Computed values

[r²SCAN] MoAl₃ [C2/m, monoclinic]: ⟨q_Bader⟩(Mo) = -2.48 e, ⟨q_Bader⟩(Al) = 0.83 e
[r²SCAN+rVV10] C₁₉H₁₅OP [P-1, triclinic]: ⟨q_Bader⟩(C) = -0.08 e, ⟨q_Bader⟩(H) = 0.06 e, ⟨q_Bader⟩(P) = 1.72 e, ⟨q_Bader⟩(O) = -1.18 e
[r²SCAN] CaCu₅In [R-3m, rhombohedral]: ⟨q_Bader⟩(Ca) = 1.38 e, ⟨q_Bader⟩(Cu) = -0.29 e, ⟨q_Bader⟩(In) = 0.06 e
[r²SCAN] LaSi₃ [P6₃/mmc, hexagonal]: ⟨q_Bader⟩(La) = 1.47 e, ⟨q_Bader⟩(Si) = -0.49 e
[r²SCAN] KNaGeF₆ [Pnma, orthorhombic]: ⟨q_Bader⟩(K) = 0.92 e, ⟨q_Bader⟩(Na) = 0.92 e, ⟨q_Bader⟩(Ge) = 2.79 e, ⟨q_Bader⟩(F) = -0.77 e
[r²SCAN+rVV10] In₄SnSe₄ [Pa-3, cubic]: ⟨q_Bader⟩(In) = 0.84 e, ⟨q_Bader⟩(Sn) = -0.08 e, ⟨q_Bader⟩(Se) = -0.82 e
[r²SCAN] Na6CoSe4 [P63mc]: ⟨q_Bader⟩(Na) = 0.84 e, ⟨q_Bader⟩(Co) = 0.73 e, ⟨q_Bader⟩(Se) = -1.44 e
[r²SCAN] NiCu5 [Amm2]: ⟨q_Bader⟩(Ni) = -0.08 e, ⟨q_Bader⟩(Cu) = 0.02 e